Calculated properties

Nb3TiC2N2 in #139
functional: HSE06
density of states within about 0.2 eV of the Fermi level: 0.331 states/eV per atom

CoMnTe in #216
functional: r2SCAN
density of states within about 0.2 eV of the Fermi level: 0.423 states/eV per atom
mean Fermi velocity: 4.702 10⁵ m/s
spin polarisation near the Fermi level: 97.36 %
largest spin moment on one atom: 3.853 μB

AgCuAl in Cc
functional: HSE06
density of states within about 0.2 eV of the Fermi level: 0.255 states/eV per atom

VMo in Fd-3m
functional: r2SCAN
density of states within about 0.2 eV of the Fermi level: 0.841 states/eV per atom
mean Fermi velocity: 5.330 10⁵ m/s
Drude plasma energy (mean over directions): 7.225 eV
resistivity times mean free path, ρλ (mean over directions): 6.380 10⁻¹⁶ Ω m²

AlCu2La in #194
functional: HSE06
density of states within about 0.2 eV of the Fermi level: 0.629 states/eV per atom

ZnNiCoGe in #119
functional: HSE12s
density of states within about 0.2 eV of the Fermi level: 0.238 states/eV per atom
mean Fermi velocity: 8.642 10⁵ m/s

Ba2Mg3Al in R-3m
functional: r2SCAN+SOC
density of states within about 0.2 eV of the Fermi level: 0.803 states/eV per atom

VRu3 in Pm-3m
functional: HISS
density of states within about 0.2 eV of the Fermi level: 0.798 states/eV per atom
mean Fermi velocity: 6.151 10⁵ m/s
shear modulus (Hill average): 165.2 GPa
Young's modulus (Hill average): 426.6 GPa
elastic constant C11: 490.2 GPa
elastic constant C12: 265.8 GPa

AlTaW4 in Cmmm
functional: WC
density of states within about 0.2 eV of the Fermi level: 0.874 states/eV per atom

Sc2BaKO6 in #123
functional: LDA
density of states within about 0.2 eV of the Fermi level: 1.293 states/eV per atom

Zn3Au2 in #166, with the lattice vectors of Pd2Zn3
functional: rMS-RPBEl
density of states within about 0.2 eV of the Fermi level: 0.213 states/eV per atom

Au3ZnGa2 in P4/mmm
functional: N12
remark: doubtful: it relaxed to a cell whose proportions differ from the given one's by over 8%
density of states within about 0.2 eV of the Fermi level: 0.277 states/eV per atom

B35 iron monogermanide, -3% equibiaxial strain in (10-10)
functional: r2SCAN
density of states within about 0.2 eV of the Fermi level: 0.551 states/eV per atom
spin polarisation near the Fermi level: -4.29 %
largest spin moment on one atom: 2.260 μB
energy relative to the unstrained cell: 21.51 meV/atom
mean in-plane stress, positive in tension: -8.322 GPa
lab value: unstrained FeGe (hexagonal, P6/mmm): ordered moment = 1.67 μB (for Fe, 4.2 K)

Ti2SiPTe2 in #115
functional: LDA
density of states within about 0.2 eV of the Fermi level: 0.350 states/eV per atom

La3ScO in Pm-3m
functional: sX-LDA
density of states within about 0.2 eV of the Fermi level: 0.719 states/eV per atom

Co4NiCu in #216, with the lattice vectors of TiNiCo4
functional: LDA
density of states within about 0.2 eV of the Fermi level: 1.624 states/eV per atom
spin polarisation near the Fermi level: -73.07 %
largest spin moment on one atom: 1.671 μB

ZrHfNiSi3 in Amm2, on the lattice of ZrTiNiSi3
functional: HSE06
density of states within about 0.2 eV of the Fermi level: 0.450 states/eV per atom

B20 AlPd, sheared by +0.75% between the [110] and [001] axes
functional: PBEsol
density of states within about 0.2 eV of the Fermi level: 0.265 states/eV per atom
energy relative to the unstrained cell: 0.179 meV/atom
shear stress: 0.543 GPa

TiRhAl in P63/mmc
functional: LDA
density of states within about 0.2 eV of the Fermi level: 0.703 states/eV per atom

ordered Si2.5Ge0.5C2 in #119
functional: AM05
density of states within about 0.2 eV of the Fermi level: 0.124 states/eV per atom

RhMoTa6 in #65, with the lattice vectors of V6MoRh
functional: HISS
density of states within about 0.2 eV of the Fermi level: 0.335 states/eV per atom

CuZnBa2 in #123
functional: rev-vdW-DF2
density of states within about 0.2 eV of the Fermi level: 1.095 states/eV per atom

Co2RuScC in #123, -1% equibiaxial strain in (001)
functional: TASK
density of states within about 0.2 eV of the Fermi level: 0.370 states/eV per atom
spin polarisation near the Fermi level: -26.33 %
largest spin moment on one atom: 0.757 μB

ordered Zr0.5Ti1.5NS in #156
functional: HSE06
density of states within about 0.2 eV of the Fermi level: 0.340 states/eV per atom

InOs2Ta in #225
functional: PBEsol
density of states within about 0.2 eV of the Fermi level: 0.062 states/eV per atom

Al3CuLa2CaGe2 in #38
functional: PBEsol
density of states within about 0.2 eV of the Fermi level: 0.451 states/eV per atom
shear modulus (Hill average): 43.67 GPa
Young's modulus (Hill average): 108.8 GPa
Poisson's ratio (Hill average): 0.246
longitudinal speed of sound in a polycrystal: 4.958 km/s
transverse speed of sound in a polycrystal: 2.878 km/s

W2Nb in Cmcm, -1.2% biaxial strain in the (100) plane
functional: rMS-RPBEl
density of states within about 0.2 eV of the Fermi level: 0.403 states/eV per atom

CuPt in #99
functional: LDA
density of states within about 0.2 eV of the Fermi level: 0.898 states/eV per atom

ZnSb2 in #98, with the lattice vectors of CdSb2
functional: PBEsol
density of states within about 0.2 eV of the Fermi level: 0.192 states/eV per atom

HfIrRhIn in I-4m2
functional: r2SCAN-L
density of states within about 0.2 eV of the Fermi level: 0.258 states/eV per atom
mean Fermi velocity: 7.413 10⁵ m/s

Sr4As in Pm-3m, on the lattice of Ba4As
functional: r2SCAN
remark: doubtful: the average over energy may be far from the value at the Fermi level itself, and can even change the other way
density of states within about 0.2 eV of the Fermi level: 1.270 states/eV per atom

ZrTaFeAl3 in R3m
functional: LDA
density of states within about 0.2 eV of the Fermi level: 0.917 states/eV per atom
spin polarisation near the Fermi level: -9.07 %
largest spin moment on one atom: 1.221 μB